First-principles data

Within r2SCAN, interstitial argon (Ar_i) in Al8SbAs7 (F-43m, no. 216) (ordered phase of the alloy) is found to have a QTAIM charge of the Ar atom with the defect in the 0 charge state of -0.23 e.